Simulation summary

When an isolated sheet of SnI2 is calculated with PBE0@PBE, the calculated band gap is 3.40 eV.
We ran DFT (PBEsol) on NaTlZn2Cl6 in Pmm2 (at 5 GPa) and found that its lattice constant a is 4.696 Å, its lattice constant b is 9.384 Å, its lattice constant c is 4.711 Å, its density is 4.566 g/cm³, its mean distance to the nearest neighbour is 2.497 Å and its mean distance from the Cl site to its 2 nearest neighbours is 2.351 Å.
We ran DFT (r2SCAN) on rhombohedral NbS2 in R3m (at 8 gigapascals) and found that its calculated band gap is 0.00 eV. In the lab, NbS2 (phase not stated) at ambient pressure shows a band gap of 0 eV (a metal, no gap).
When orthorhombic MoNbO5 in Amm2 (-2.25% biaxial strain in (001), no Poisson relaxation) is calculated with DFT (PBE) (remark: doubtful), the largest spin moment on one atom is 0.194 μB.
When rhombohedral ordered InSb0.8As0.2 in R3m (ε_[0001] = +3%, uniaxial) is calculated with PET-OMat-S (machine-learned potential), the energy relative to the unstrained cell is 6.327 meV/atom and the uniaxial stress, positive in tension is 1.939 GPa.
We ran DFT (PBEsol) on monoclinic Pb2O3 in P2_1/c (remark: doubtful) and found that its mean electron mass is 0.87 m_e.
When tetragonal Ca2SrPBi in P4/mmm is calculated with DFT (PBE), the volume is 32.6 Å³/atom.
When 3C-SiC in F-43m is calculated with DFT (PBE), the Poisson's ratio (Hill average) is 0.154, the Vickers hardness (empirical estimate) is 28.95 GPa, the longitudinal speed of sound in a polycrystal is 12.14 km/s, the transverse speed of sound in a polycrystal is 7.759 km/s and the elastic Debye temperature is 1161 K. When it is measured, the Poisson's ratio is 0.21 (beta, polycrystal, 298 K, CVD), the Vickers hardness is 2500 kgf/mm², or 24.52 GPa (β, pressureless-sintered dense commercial ceramic), the longitudinal speed of sound is 11.2 km/s (cubic) and the Debye temperature is 1200 K (3C, quoted as acoustic-phonon Debye temperature, approximate). When SiC (phase not stated) is measured, the transverse speed of sound is 7485 m/s (ceramic).